Calculated properties

r2SCAN with HSE06 band edges run on zinc-blende GaAs in F-43m, Co on Ga's site, with the pure elements as reservoirs (remark: not checked against measurements) finished: formation energy ΔEf with the Fermi level at the center of the bandgap = 1.29 eV, equilibrium charge state for a mid-gap Fermi level = -1 e
hybrid DFT (HSE06) run on tetragonal perovskite BTO, interstitial Cl, with the pure elements as reservoirs (remark: the perfect host is probably unstable at 0 K; a lower state may be missing; the guest may have taken a host atom's site; not checked against measurements) finished: formation energy ΔEf with the Fermi level at the center of the bandgap = 3.53 eV, equilibrium charge state for a mid-gap Fermi level = 1 e, formation energy in the +1 charge state with the Fermi level at the valence band maximum = 1.84 eV, formation energy in the -1 charge state with the Fermi level at the valence band maximum = 6.63 eV
rev-vdW-DF2 with HSE06 band edges run on ZnTe in F-43m, Cu on Zn's site, with the pure elements as reservoirs (remark: not checked against measurements) finished: formation energy ΔEf with the Fermi level at the center of the bandgap = 0.58 eV, equilibrium charge state for a mid-gap Fermi level = -1 e
rev-vdW-DF2 with HSE06 band edges run on CuAu-I Ga0.5Al0.5As, Ga-site In, an ordered alloy, with the pure elements as reservoirs (remark: not checked against measurements) finished: formation energy ΔEf with the Fermi level at the center of the bandgap = 0.45 eV, equilibrium charge state for a mid-gap Fermi level = 0.00 e
rev-vdW-DF2 with HSE06 band edges run on B-tantala, interstitial F, with the pure elements as reservoirs (remark: a lower state may be missing; not checked against measurements) finished: formation energy ΔEf with the Fermi level at the center of the bandgap = -0.25 eV, equilibrium charge state for a mid-gap Fermi level = -1 e
hybrid DFT (HSE06) run on ordered InAs0.25P0.75 in P-43m, interstitial W, an ordered alloy, with the pure elements as reservoirs (remark: a lower state may be missing; a hybrid suits this metal reservoir poorly; not checked against measurements) finished: formation energy ΔEf with the Fermi level at the center of the bandgap = 4.62 eV, equilibrium charge state for a mid-gap Fermi level = 2 e, formation energy in the +4 charge state with the Fermi level at the valence band maximum = 2.98 eV, formation energy in the +3 charge state with the Fermi level at the valence band maximum = 3.08 eV, formation energy in the +2 charge state with the Fermi level at the valence band maximum = 3.47 eV, formation energy in the +1 charge state with the Fermi level at the valence band maximum = 4.22 eV
rev-vdW-DF2 with HSE06 band edges run on anatase titania, interstitial Cu, with the pure elements as reservoirs (remark: a lower state may be missing; not checked against measurements) finished: formation energy ΔEf with the Fermi level at the center of the bandgap = -0.33 eV, equilibrium charge state for a mid-gap Fermi level = 2 e
hybrid DFT (HSE06) run on tetragonal perovskite PTO, Ti-site Ga, with the pure elements as reservoirs (remark: a hybrid suits this metal reservoir poorly; not checked against measurements) finished: formation energy ΔEf with the Fermi level at the center of the bandgap = 4.48 eV, equilibrium charge state for a mid-gap Fermi level = -1 e, formation energy in the -1 charge state with the Fermi level at the valence band maximum = 6.06 eV
hybrid DFT (HSE06) run on 4H-SiC in P63mc, interstitial W, with the pure elements as reservoirs (remark: a lower state may be missing; a hybrid suits this metal reservoir poorly; not checked against measurements) finished: formation energy ΔEf with the Fermi level at the center of the bandgap = 9.62 eV, equilibrium charge state for a mid-gap Fermi level = 1 e, formation energy in the +4 charge state with the Fermi level at the valence band maximum = 6.09 eV, formation energy in the +3 charge state with the Fermi level at the valence band maximum = 6.26 eV, formation energy in the +2 charge state with the Fermi level at the valence band maximum = 6.85 eV, formation energy in the +1 charge state with the Fermi level at the valence band maximum = 8.05 eV
hybrid DFT (HSE06) run on HfZrO4 in P21, Ti on Hf's site, an ordered alloy, with the pure elements as reservoirs (remark: a hybrid suits this metal reservoir poorly; not checked against measurements) finished: formation energy ΔEf with the Fermi level at the center of the bandgap = 1.86 eV, equilibrium charge state for a mid-gap Fermi level = 0.00 e, formation energy in the +2 charge state with the Fermi level at the valence band maximum = -0.16 eV, formation energy in the 0 charge state with the Fermi level at the valence band maximum = 1.86 eV, formation energy in the -1 charge state with the Fermi level at the valence band maximum = 5.57 eV, formation energy in the -2 charge state with the Fermi level at the valence band maximum = 10.67 eV
r2SCAN with HSE06 band edges run on ordered Mg0.125Zn0.875Se in F-43m, Mg-site Ti, an ordered alloy, with the pure elements as reservoirs (remark: not checked against measurements) finished: formation energy ΔEf with the Fermi level at the center of the bandgap = 0.90 eV, equilibrium charge state for a mid-gap Fermi level = 1 e
r2SCAN with HSE06 band edges run on ZrO2 in P42/nmc, W on Zr's site, with the pure elements as reservoirs (remark: not checked against measurements) finished: formation energy ΔEf with the Fermi level at the center of the bandgap = 4.41 eV, equilibrium charge state for a mid-gap Fermi level = 2 e
r2SCAN with HSE06 band edges run on ordered Ge0.25Si0.75 in P-4m2, Ge-site Br, an ordered alloy, with the pure elements as reservoirs (remark: not checked against measurements) finished: formation energy ΔEf with the Fermi level at the center of the bandgap = 2.96 eV, equilibrium charge state for a mid-gap Fermi level = 1 e
r2SCAN with HSE06 band edges run on hafnia in Pca2_1, interstitial C, with the pure elements as reservoirs (remark: a lower state may be missing; not checked against measurements) finished: formation energy ΔEf with the Fermi level at the center of the bandgap = 5.90 eV, equilibrium charge state for a mid-gap Fermi level = 2 e
r2SCAN with HSE06 band edges run on yttrium aluminum garnet (Y3Al5O12), interstitial W, with the pure elements as reservoirs (remark: a lower state may be missing; an unsure finite-size correction; not checked against measurements) finished: formation energy ΔEf with the Fermi level at the center of the bandgap = 6.50 eV, equilibrium charge state for a mid-gap Fermi level = 4 e
rev-vdW-DF2 with HSE06 band edges run on cubic STO in Pm-3m, interstitial F, with the pure elements as reservoirs (remark: a lower state may be missing; not checked against measurements) finished: formation energy ΔEf with the Fermi level at the center of the bandgap = -0.72 eV, equilibrium charge state for a mid-gap Fermi level = 1 e